DFT results

[r2SCAN+rVV10] ordered InSb₀.₅As₀.₅ in #115, dilute Pt solute (remark: it replaces Sb; with a chemical potential of -0.4 eV for the replaced atom): impurity solution energy relative to its pure element = 0.74 eV